With HSE06 (partly with r²SCAN force constants) + T-matrix and Boltzmann transport, we obtain for a barium substitutional in cubic diamond (C) (defect charge -2, concentration 1e20 cm⁻³, carrier-phonon scattering not included) (remark: the same calculation in r2SCAN missed its lab check on dopants that give free carriers; from a small supercell, whose images affect the defect strongly) a lattice contribution to the thermal conductivity at 200 K of 534 W/m-K, a lattice contribution to the thermal conductivity at 400 K of 400 W/m-K and a lattice contribution to the thermal conductivity at 600 K of 369 W/m-K. Calculations on the aqueous oxidation of the Ge-Si bond of Ge(OH)2F-SiH3 (a cluster model of SiGe) by HO2⁻ (3 further explicit waters, etchant at 1 mol/L, an alternative to the lowest path found, multistep oxidation) with PBE0-D3(BJ)/SMD//B3LYP-D4 (remark: this method missed its lab check; rough, as a constrained structure stands in for a saddle; ωB97M-V's barriers for Ge and SiGe are far above those from measured etch rates) yield a Δ‡G at 25 °C (greatest increase from the reactants or any preceding local minimum) of 70.5 kJ mol⁻¹. Calculations on the dissociation of adsorbed SiH2Cl2 into adsorbed SiHCl2 and H on the Si-terminated C54-TiSi2(111) surface precovered with 10.3 CH3/nm² (simulation cell of 1.36 nm² in the surface plane) with harmonic transition-state theory on r²SCAN+rVV10//rev-vdW-DF2 (remark: the same calculation in rev-vdW-DF2 missed its lab check on clean surfaces' barriers; the surface itself rearranges; the layer rearranges into a lower form than its reference; an adsorbed state may be short-lived; the layer has a lower arrangement that the search missed; counts from the reactant's rearranged layer; may include a further rebuilding of the surface; the barrier may be too low, as DFT didn't follow the whole path) yield a log10 of the forward rate coefficient in s⁻¹ at 200 °C of -7.6, a log10 of the forward rate coefficient in s⁻¹ at 300 °C of -4.1 and a log10 of the forward rate coefficient in s⁻¹ at 400 °C of -1.6. Calculations on the band of the Si-Si stretch of SiH bonded to two Cl and Si (mixed with the symmetric Si-Cl stretch of Cl bonded to Si; motion of the slab's own bonds; one mode per cell) at the reacting site after the step SiH2Cl2(g) → SiHCl2* + H* (at an adatom and the nearest rest atom (bare Si and bare Si)) on clean Si(111)-2×2 with adatoms (1.5 nm² cell) with r²SCAN+rVV10 (remark: the product may have lower forms; less sure, as it couples to atoms that were held) yield a band position (harmonic approximation) of 449 cm-1 and an ω_harm (D in place of H) of 441 cm-1.